According to GGA-PBEsol, LaCuAlSi₂ [I4mm, No. 107] (at the lattice parameters of LaPtAlSi₂) has a bulk resistivity at room temperature of 20.4 uOhm cm.
According to r²SCAN, Ag₂LaAs₂ [P3̄m1, No. 164] has a bulk resistivity at room temperature of 25.8 uOhm cm.
According to r²SCAN, Ti2AlC [R-3m] has a bulk resistivity at room temperature of 14.5 uOhm cm. Experiment gives Ti2AlC (MAX phase) a resistivity of 36 μΩ cm (300 K, residual resistivity ratio 4.9).
At the GGA-PBEsol level, YScSn [P4/nmm, No. 129] shows a bulk resistivity at room temperature of 69.1 uOhm cm.
According to GGA-PBEsol, ScZrN [P3m1, No. 156] has a bulk resistivity at room temperature of 38.0 uOhm cm.
At the GGA-PBEsol level, NiCu₂Al₄ [I4/mmm, No. 139] shows a bulk resistivity at room temperature of 6.5 uOhm cm.
According to GGA-PBEsol, Zr₂TiCu [P4/mmm, No. 123] has a bulk resistivity at room temperature of 38.7 uOhm cm.
According to r²SCAN, Sc₂Zr₂Cu [I4/mmm, No. 139] (remark: doubtful) has a bulk resistivity at room temperature of 118.2 uOhm cm.
According to r²SCAN, PtAlSi [P4/nmm, No. 129] (at the lattice parameters of PtGaSi) has a bulk resistivity at room temperature of 13.8 uOhm cm.
According to GGA-PBEsol, Pt₇Cu [Fm3̄m, No. 225] has a bulk resistivity at room temperature of 8.3 uOhm cm.
According to r²SCAN, LaPt2Al2 [P4/mmm] (on the lattice of LaPt2Zn2) has a bulk resistivity at room temperature of 23.2 uOhm cm.
At the r²SCAN level, LaTiGaGe₂ [I4̄m2, No. 119] (remark: doubtful) shows a bulk resistivity at room temperature of 155.2 uOhm cm.
According to r²SCAN, NbVMo [P3m1, No. 156] has a bulk resistivity at room temperature of 14.2 uOhm cm.
According to GGA-PBEsol, YAu₂ [I4/mmm, No. 139] has a bulk resistivity at room temperature of 10.3 uOhm cm.
According to GGA-PBEsol, SrAu₂Ge₂ [I4/mmm, No. 139] has a bulk resistivity at room temperature of 22.4 uOhm cm.
According to GGA-PBEsol, In₂SbTe [P4/mmm, No. 123] has a bulk resistivity at room temperature of 19.1 uOhm cm.
According to r²SCAN, TiVW₂ [Cmmm, No. 65] has a bulk resistivity at room temperature of 18.3 uOhm cm.
According to GGA-PBEsol, TiNb2Pt [Ama2] has a bulk resistivity at room temperature of 50.6 uOhm cm.
According to r²SCAN, CuSn₂ [Fm3̄m, No. 225] (at the lattice parameters of PdSn₂) has a bulk resistivity at room temperature of 8.4 uOhm cm.
At the GGA-PBEsol level, MgYAlGe₂ [P3m1, No. 156] shows a bulk resistivity at room temperature of 36.7 uOhm cm.
According to GGA-PBEsol, TaAu5 [P4/mmm] (remark: doubtful) has a bulk resistivity at room temperature of 11.3 uOhm cm.
At the r²SCAN level, SrAg₂Ge₂ [I4/mmm, No. 139] (at the lattice parameters of SrNi₂Ge₂) shows a bulk resistivity at room temperature of 6.9 uOhm cm.
According to r²SCAN, Mg₆ZnAl [Amm2, No. 38] has a bulk resistivity at room temperature of 11.2 uOhm cm.
According to r²SCAN, IrAuSn4 [P4/mmm] has a bulk resistivity at room temperature of 20.1 uOhm cm.